## La10Mg5Ga2Ge3O29 (P1)
r²SCAN+U results
average volume per atom: 12.1 Å³/atom

## Co2Pt3O8 (R-3m)
r²SCAN+U, with faces that a learned potential relaxed and DFT didn't results
E_f (5 nm NP, from slabs relaxed by MLIP, not DFT): -0.707 eV atom⁻¹